Calculated properties

cubic CuNSc3 [Pm-3m] by r²SCAN+rVV10 → Sc quadrupolar asymmetry parameter η_Q 0.00, ⁴⁵Sc quadrupolar coupling constant C_Q 41.98 MHz